[r²SCAN+rVV10] Pca2₁ HfO₂ with 12.5% Ce on the cation sites, (111) film at 0% biaxial strain, one quasi-random Hf28Ce4O64 cell, uniform polarization reversal with the polar and spacer layers swapping roles (remark: this method missed its lab check; another path to the same state is lower; real films switch at far lower fields): intrinsic coercive field from the path's steepest slope (forward) = 13.9 MV/cm, intrinsic coercive field from the path's steepest slope (backward) = 13.3 MV/cm